Simulation summary

CdO5SiSn in C2/c, at 4 GPa
functional: HSE06+BSE
refractive index n at 589 nm with electron-hole interaction: 1.883

BrISr in Pnma
functional: HSE06+BSE
refractive index n at 589 nm with electron-hole interaction: 2.228

SnSiO4 in Cmmm, -3% biaxial strain in the (001) plane
functional: G0W0+BSE
refractive index n at 589 nm with electron-hole interaction: 1.871

Ca2Cl2Te in P-3m1, on the lattice of Sr2TeCl2
functional: HSE06+BSE
refractive index n at 589 nm with electron-hole interaction: 2.342

Mg2O4Si in P-3m1
functional: HSE06+BSE
refractive index n at 589 nm with electron-hole interaction: 1.751
experimental value: Mg2O4Si (orthorhombic, Pnma): refractive index 1.65 (at 589 nm)

ordered Sc0.5In0.25Al0.25N in R3m, +2.25% biaxial strain in the (0001) plane
functional: HSE06+BSE
refractive index n at 589 nm with electron-hole interaction: 3.017

MgZnO2 in Pmmn
functional: HSE06+BSE
refractive index n at 589 nm with electron-hole interaction: 1.959

GaO3Sb in R3m, at 1.5 GPa
functional: HSE06+BSE
refractive index n at 589 nm with electron-hole interaction: 2.305

magnesium hafnium nitride MgHfN2 in I-42d
functional: HSE06+BSE
refractive index n at 589 nm with electron-hole interaction: 2.466

rock-salt NaBr in Fm-3m
functional: HSE06+BSE
refractive index n at 589 nm with electron-hole interaction: 1.926
experimental value: refractive index 1.6412 (B1, at 589 nm)

GeO4Zr in Cmmm
functional: HSE06+BSE
refractive index n at 589 nm with electron-hole interaction: 2.138

Cd2Cl2F4InTl in I4mm, at 2 GPa
functional: G0W0+BSE
refractive index n at 589 nm with electron-hole interaction: 1.903

ordered Sc0.25In0.5Al0.25N in R-3m
functional: HSE06+BSE
refractive index n at 589 nm with electron-hole interaction: 2.827

BrClSr in R-3m, +1% biaxial strain in the (11-20) plane, other dimensions held
functional: HSE06+BSE
refractive index n at 589 nm with electron-hole interaction: 1.906

2H-CSi, -1.5% biaxial strain in the (11-20) plane
functional: HSE06+BSE
refractive index n at 589 nm with electron-hole interaction: 2.715
experimental value: unstrained CSi (2H, P63mc): refractive index 2.6686 (at 500 nm)

Ruddlesden–Popper LaNaO4Ti
functional: G0W0+BSE
refractive index n at 589 nm with electron-hole interaction: 2.060

Be3CdS3Se in Pmm2, +3% uniaxial strain along [100]
functional: HSE06+BSE
refractive index n at 589 nm with electron-hole interaction: 2.519

Ga4AlBN6 in R3, at 4 GPa
functional: HSE06+BSE
refractive index n at 589 nm with electron-hole interaction: 2.377

Li3BrICl in Cc, +1.5% biaxial strain in the (100) plane
functional: G0W0+BSE
refractive index n at 589 nm with electron-hole interaction: 1.758

InScO3 in R32
functional: HSE06+BSE
refractive index n at 589 nm with electron-hole interaction: 2.107

ordered Sc0.25Al0.75N in Pm, +2% biaxial strain in the (100) plane
functional: HSE06+BSE
refractive index n at 589 nm with electron-hole interaction: 2.417

BaHNaO in P4/nmm
functional: HSE06+BSE
refractive index n at 589 nm with electron-hole interaction: 2.130

FNa3Te in Pm-3m, -2.4% biaxial strain in the (001) plane, other dimensions held
functional: HSE06+BSE
refractive index n at 589 nm with electron-hole interaction: 2.353

ordered Sr0.5Ca0.5O in I41/amd
functional: G0W0+BSE
refractive index n at 589 nm with electron-hole interaction: 1.970

barium aluminum oxide BaAl2O4 in P6322
functional: HSE06+BSE
refractive index n at 589 nm with electron-hole interaction: 1.792
experimental value: BaAl2O4 (P63): refractive index 1.683 (at 589 nm)

ordered Cs0.5Li0.5I in P4/nmm
functional: G0W0+BSE
refractive index n at 589 nm with electron-hole interaction: 1.875

indium aluminum nitride InAl2N3 in Imm2, +3.6% biaxial strain in the (001) plane
functional: HSE06+BSE
refractive index n at 589 nm with electron-hole interaction: 2.423

AsBiCdO6Sr in R3
functional: HSE06+BSE
refractive index n at 589 nm with electron-hole interaction: 2.437

Al2MgO4 spinel, -1.6% biaxial strain in the (111) plane
functional: HSE06+BSE
refractive index n at 589 nm with electron-hole interaction: 1.768
experimental value: unstrained Al2MgO4 (spinel, Fd-3m): refractive index 1.718 (at 589 nm, red gem spinel)

CdCl6KRbSn in R3
functional: HSE06+BSE
refractive index n at 589 nm with electron-hole interaction: 2.196

ordered Al0.25Ga0.75N in P-43m
functional: HSE06+BSE
refractive index n at 589 nm with electron-hole interaction: 2.335

ordered Ga0.25Al0.75N in C2/m, -1% biaxial strain in the (001) plane
functional: HSE06+BSE
refractive index n at 589 nm with electron-hole interaction: 2.390